Sr2CdPAs [Cmc21] by r²SCAN+D4 → volume per atom 27.8 A^3/atom
cubic Ba2ZrPdO6 [Fm-3m, no. 225], Ta_Zr center, substituted fraction x = 1/4 by HSE06 (remark: doubtful) → net μ_spin per cell 0.250 μ_B, largest single-site spin moment (m_max) 0.069 μ_B
tetragonal Be12W [I4/mmm, no. 139], H_i⁰ center, 52-atom supercell, W-rich conditions by r2SCAN → E_f 1.08 eV
triclinic In4GaAl2As7 [P1, no. 1], v_As⁰ center (site 3 of 7), 28 atoms/cell by HSE06 → calculated max. energy gap near EF 0.579 eV, calculated E_LUMO − E_HOMO 0.000 eV